[PBE] InGaAl2Se6 (indium gallium aluminum selenide) (#8), (001) in-plane biaxial strain of -1.2%: electron effective mass m* = 0.24 m₀
[PET-MAD-S 1.6 (machine-learned potential)] TaNb3N4 (P-6m2), +1.6% uniaxial strain along [11-20]: average volume per atom = 11 A^3/atom